baddeleyite-type hafnium dioxide, Ru incorporated on the Hf sublattice (Ru_Hf), charge -2, atom: Hf with 7 O at 1.97 to 2.28 Å, 3.9 Å from the defect / r2SCAN / Bader charge of Hf (ground state) 2.61 e / change in the Bader charge of Hf (from the perfect crystal) -0.04 e